First-principles data

* non-crystalline SiO$_{2}$ bearing 4.1 surface OH groups per nm², reaction O-H* + O-La(C5H5)2* → (O)2La(C5H5)* + CpH (later ligand exchange; following O-H* + LaCp3 → O-La(C5H5)2* + CpH; the grafted La is bonded to one O and two OH of the surface), 1.45 nm² surface cell: r2SCAN+rVV10 (remark: one patch of a glass that a learned potential made) zero-point correction to the reaction barrier -0.17 eV, ΔZPE of the reaction to the separated products -0.05 eV